compound  case  functional  remark  a_iso(²⁷Al) [MHz]  ²⁷Al anisotropic hyperfine constant b (A∥ = a + 2b) [MHz]
2H-AlN  Hf-Hf pair (Hf_Al–Hf_Al), charge -1, spin 1/2, about Cs symmetry, nucleus: Al with 4 N at 1.86 to 1.90 Å, 3.3 Å from the atom with the most spin, mean of 2 alike  HSE  the isotropic part lacks core polarization  17.1  1.30
α-Al2O3  Si-Hf pair (Si_Al–Hf_Al), charge +1, spin 1/2, about C3 symmetry, nucleus: Al with 6 O at 1.81 to 2.01 Å, 3.8 Å from the atom with the most spin, mean of 3 alike  HSE  this charge is never the stable one; the isotropic part lacks core polarization  9.37  0.91